r2SCAN run on Mg2 Mo1 N4 Sr1 (Pmn21, No. 31) finished: density-of-states mass of conduction electrons = 6.4 m0, Nc at 300 K = 4e+20 per cm³, energy separation between the two lowest conduction bands = 0.00 eV, effective mass of a hole (m*h) = 2.3 m0, density of states effective mass of holes = 4.8 m0, hole effective density of states (Nv) at 300 K = 2.7e+20 per cm³
r²SCAN+U run on Be2MnF6 (C2/c) finished: density-of-states mass of conduction electrons = 0.41 m0, Nc at 300 K = 6.6e+18 per cm³, splitting between the lowest CB and the next like-spin CB = 2.85 eV, energy separation to the opposite-spin conduction band minimum = 0.67 eV, effective mass of a hole (m*h) = 6.8 m0, density of states effective mass of holes = 7.6 m0
r²SCAN+rVV10 run on C18H14N2O4 (P-1) finished: density-of-states mass of conduction electrons = 13 m0, Nc at 300 K = 1.2e+21 per cm³, energy separation between the two lowest conduction bands = 0.35 eV, effective mass of a hole (m*h) = 6.0 m0, density of states effective mass of holes = 7.7 m0, hole effective density of states (Nv) at 300 K = 5.3e+20 per cm³
r²SCAN+U run on Cs1 F6 K2 Ti1 (P21/c, No. 14) finished: density-of-states mass of conduction electrons = 13 m0, Nc at 300 K = 1.2e+21 per cm³, splitting between the lowest CB and the next like-spin CB = 0.00 eV, energy separation to the opposite-spin conduction band minimum = 0.47 eV, density of states effective mass of holes = 24 m0, hole effective density of states (Nv) at 300 K = 2.9e+21 per cm³
r²SCAN+U run on F6 Gd1 V1 (Fm-3m, No. 225) finished: density-of-states mass of conduction electrons = 4.1 m0, Nc at 300 K = 2.1e+20 per cm³, splitting between the lowest CB and the next like-spin CB = 1.51 eV, energy separation to the opposite-spin conduction band minimum = 1.16 eV, effective mass of a hole (m*h) = 17 m0, density of states effective mass of holes = 15 m0
r²SCAN+rVV10 run on As1 Au2 K4 Sb1 (Amm2, No. 38) finished: density-of-states mass of conduction electrons = 0.43 m0, Nc at 300 K = 7e+18 per cm³, energy separation between the two lowest conduction bands = 0.47 eV, effective mass of a hole (m*h) = 2.0 m0, density of states effective mass of holes = 2.1 m0, hole effective density of states (Nv) at 300 K = 7.7e+19 per cm³
r2SCAN run on trigonal Na4Ti5O12 finished: density-of-states mass of conduction electrons = 7.9 m0, Nc at 300 K = 5.6e+20 per cm³, energy separation between the two lowest conduction bands = 0.00 eV, effective mass of a hole (m*h) = 3.2 m0, density of states effective mass of holes = 12 m0, hole effective density of states (Nv) at 300 K = 1e+21 per cm³
r²SCAN+U run on Ba1 Ca1 F7 Fe1 (P21/c, No. 14) finished: density-of-states mass of conduction electrons = 33 m0, Nc at 300 K = 4.8e+21 per cm³, splitting between the lowest CB and the next like-spin CB = 0.00 eV, density of states effective mass of holes = 26 m0, hole effective density of states (Nv) at 300 K = 3.3e+21 per cm³, E(VB) − E(VB−1) in the spin channel of the valence-band maximum = 0.00 eV
r²SCAN+rVV10 run on Cl7 Cs3 Sr2 (I4/mmm, No. 139) finished: density-of-states mass of conduction electrons = 0.45 m0, Nc at 300 K = 7.6e+18 per cm³, energy separation between the two lowest conduction bands = 0.53 eV, effective mass of a hole (m*h) = 8.1 m0, density of states effective mass of holes = 7.8 m0, hole effective density of states (Nv) at 300 K = 5.5e+20 per cm³
r²SCAN+rVV10 run on Cl4 Cs1 Sc1 (Pbcn, No. 60) finished: density-of-states mass of conduction electrons = 16 m0, Nc at 300 K = 1.6e+21 per cm³, energy separation between the two lowest conduction bands = 0.00 eV, effective mass of a hole (m*h) = 5.9 m0, density of states effective mass of holes = 6.5 m0, hole effective density of states (Nv) at 300 K = 4.1e+20 per cm³
r2SCAN run on F1 In1 O1 (Fddd, No. 70) finished: density-of-states mass of conduction electrons = 0.27 m0, Nc at 300 K = 3.4e+18 per cm³, energy separation between the two lowest conduction bands = 4.56 eV, effective mass of a hole (m*h) = 1.0 m0, density of states effective mass of holes = 1.2 m0, hole effective density of states (Nv) at 300 K = 3.5e+19 per cm³
r²SCAN+rVV10 run on In3 Pm2 Se6 Tb1 (C2/m, No. 12) finished: density-of-states mass of conduction electrons = 2.3 m0, Nc at 300 K = 8.8e+19 per cm³, energy separation between the two lowest conduction bands = 0.27 eV, effective mass of a hole (m*h) = 0.23 m0, density of states effective mass of holes = 0.24 m0, hole effective density of states (Nv) at 300 K = 3e+18 per cm³
r2SCAN run on O6 Pt1 Sr2 Zr1 (Fm-3m, No. 225) finished: density-of-states mass of conduction electrons = 4.1 m0, Nc at 300 K = 2.1e+20 per cm³, energy separation between the two lowest conduction bands = 0.00 eV, effective mass of a hole (m*h) = 1.9 m0, density of states effective mass of holes = 10 m0, hole effective density of states (Nv) at 300 K = 8.2e+20 per cm³
r2SCAN run on Bi1 F6 Rb1 (P42/mcm, No. 132) finished: density-of-states mass of conduction electrons = 1.5 m0, Nc at 300 K = 4.5e+19 per cm³, energy separation between the two lowest conduction bands = 0.18 eV, effective mass of a hole (m*h) = 19 m0, density of states effective mass of holes = 20 m0, hole effective density of states (Nv) at 300 K = 2.2e+21 per cm³
r2SCAN run on O12 Sc2 Se4 Zn1 (Pc, No. 7) finished: density-of-states mass of conduction electrons = 6.8 m0, Nc at 300 K = 4.5e+20 per cm³, energy separation between the two lowest conduction bands = 0.00 eV, effective mass of a hole (m*h) = 21 m0, density of states effective mass of holes = 16 m0, hole effective density of states (Nv) at 300 K = 1.6e+21 per cm³
r²SCAN+rVV10 run on Ge1 I3 Tl1 (Pnma, No. 62) finished: density-of-states mass of conduction electrons = 0.63 m0, Nc at 300 K = 1.2e+19 per cm³, energy separation between the two lowest conduction bands = 0.00 eV, effective mass of a hole (m*h) = 0.96 m0, density of states effective mass of holes = 1.3 m0, hole effective density of states (Nv) at 300 K = 3.9e+19 per cm³
r2SCAN run on Tl2Hg3F8 (C2/m) finished: density-of-states mass of conduction electrons = 0.72 m0, Nc at 300 K = 1.5e+19 per cm³, energy separation between the two lowest conduction bands = 1.86 eV, effective mass of a hole (m*h) = 4.1 m0, density of states effective mass of holes = 11 m0, hole effective density of states (Nv) at 300 K = 8.7e+20 per cm³
r2SCAN run on Bi2 Li1 Na3 O6 (C2/m, No. 12) finished: density-of-states mass of conduction electrons = 6.5 m0, Nc at 300 K = 4.2e+20 per cm³, splitting between the lowest CB and the next like-spin CB = 0.06 eV, effective mass of a hole (m*h) = 4.0 m0, density of states effective mass of holes = 6.9 m0, hole effective density of states (Nv) at 300 K = 4.6e+20 per cm³
r²SCAN+U run on Cr2 O24 P6 Sn1 Ti3 (P1, No. 1) finished: density-of-states mass of conduction electrons = 12 m0, Nc at 300 K = 1.1e+21 per cm³, splitting between the lowest CB and the next like-spin CB = 0.13 eV, energy separation to the opposite-spin conduction band minimum = 0.20 eV, density of states effective mass of holes = 16 m0, hole effective density of states (Nv) at 300 K = 1.6e+21 per cm³
r2SCAN run on K1 Li1 S3 Zr1 (P21/m, No. 11) finished: density-of-states mass of conduction electrons = 2.5 m0, Nc at 300 K = 1e+20 per cm³, energy separation between the two lowest conduction bands = 0.25 eV, effective mass of a hole (m*h) = 1.2 m0, density of states effective mass of holes = 4.2 m0, hole effective density of states (Nv) at 300 K = 2.2e+20 per cm³
r²SCAN+U run on Sr2LaMoO6 (C2/m) finished: density-of-states mass of conduction electrons = 2.3 m0, Nc at 300 K = 8.9e+19 per cm³, splitting between the lowest CB and the next like-spin CB = 0.15 eV, effective mass of a hole (m*h) = 7.2 m0, density of states effective mass of holes = 9.3 m0, hole effective density of states (Nv) at 300 K = 7.1e+20 per cm³
r²SCAN+rVV10 run on C6H4AgNO2 (P21/c, No. 14) finished: density-of-states mass of conduction electrons = 6.1 m0, Nc at 300 K = 3.7e+20 per cm³, energy separation between the two lowest conduction bands = 0.00 eV, effective mass of a hole (m*h) = 4.0 m0, density of states effective mass of holes = 4.7 m0, hole effective density of states (Nv) at 300 K = 2.5e+20 per cm³
r²SCAN+U run on O7 P2 Rb1 Ti1 (P21/c, No. 14) finished: density-of-states mass of conduction electrons = 4.7 m0, Nc at 300 K = 2.5e+20 per cm³, splitting between the lowest CB and the next like-spin CB = 0.00 eV, energy separation to the opposite-spin conduction band minimum = 0.67 eV, effective mass of a hole (m*h) = 25 m0, density of states effective mass of holes = 9.6 m0
r²SCAN+rVV10 run on In2Sn3F8 (C2/c) finished: density-of-states mass of conduction electrons = 1.2 m0, Nc at 300 K = 3.4e+19 per cm³, energy separation between the two lowest conduction bands = 0.14 eV, effective mass of a hole (m*h) = 2.5 m0, density of states effective mass of holes = 4.9 m0, hole effective density of states (Nv) at 300 K = 2.8e+20 per cm³
r2SCAN run on Ca3Mg2Cu2P4 (P-3m1) finished: density-of-states mass of conduction electrons = 2.4 m0, Nc at 300 K = 9.3e+19 per cm³, energy separation between the two lowest conduction bands = 0.03 eV, effective mass of a hole (m*h) = 0.32 m0, density of states effective mass of holes = 0.92 m0, hole effective density of states (Nv) at 300 K = 2.2e+19 per cm³
r²SCAN+rVV10 run on Cu1 K2 Nb1 Se4 (Fddd, No. 70) finished: density-of-states mass of conduction electrons = 3.0 m0, Nc at 300 K = 1.3e+20 per cm³, energy separation between the two lowest conduction bands = 0.00 eV, effective mass of a hole (m*h) = 1.9 m0, density of states effective mass of holes = 5.3 m0, hole effective density of states (Nv) at 300 K = 3.1e+20 per cm³
r²SCAN+rVV10 run on C12H16Cl4CuN2 (C2/c, No. 15) finished: density-of-states mass of conduction electrons = 21 m0, Nc at 300 K = 2.4e+21 per cm³, splitting between the lowest CB and the next like-spin CB = 1.82 eV, density of states effective mass of holes = 18 m0, hole effective density of states (Nv) at 300 K = 1.9e+21 per cm³, E(VB) − E(VB−1) in the spin channel of the valence-band maximum = 0.14 eV
r²SCAN+U run on KFeCrF6 (C2/c) finished: density-of-states mass of conduction electrons = 21 m0, Nc at 300 K = 2.4e+21 per cm³, splitting between the lowest CB and the next like-spin CB = 0.00 eV, energy separation to the opposite-spin conduction band minimum = 0.75 eV, density of states effective mass of holes = 34 m0, hole effective density of states (Nv) at 300 K = 5.1e+21 per cm³
r²SCAN+U run on K2 Ni1 O4 Sn1 (C2, No. 5) finished: density-of-states mass of conduction electrons = 0.27 m0, Nc at 300 K = 3.5e+18 per cm³, splitting between the lowest CB and the next like-spin CB = 1.14 eV, energy separation to the opposite-spin conduction band minimum = 0.06 eV, effective mass of a hole (m*h) = 2.8 m0, density of states effective mass of holes = 2.3 m0
r2SCAN run on Cu1 Ge1 In1 S4 (I-4, No. 82) finished: density-of-states mass of conduction electrons = 0.24 m0, Nc at 300 K = 3e+18 per cm³, energy separation between the two lowest conduction bands = 1.12 eV, effective mass of a hole (m*h) = 1.5 m0, density of states effective mass of holes = 2.9 m0, hole effective density of states (Nv) at 300 K = 1.2e+20 per cm³
r²SCAN+U+rVV10 run on AgMnH2Cl8 (C2/m) finished: density-of-states mass of conduction electrons = 11 m0, Nc at 300 K = 8.6e+20 per cm³, splitting between the lowest CB and the next like-spin CB = 0.25 eV, effective mass of a hole (m*h) = 3.4 m0, density of states effective mass of holes = 8.8 m0, hole effective density of states (Nv) at 300 K = 6.6e+20 per cm³
r²SCAN+U run on F6 Li1 Sr1 Ti1 (Cc, No. 9) finished: density-of-states mass of conduction electrons = 33 m0, Nc at 300 K = 4.8e+21 per cm³, splitting between the lowest CB and the next like-spin CB = 0.00 eV, energy separation to the opposite-spin conduction band minimum = 0.65 eV, density of states effective mass of holes = 37 m0, hole effective density of states (Nv) at 300 K = 5.7e+21 per cm³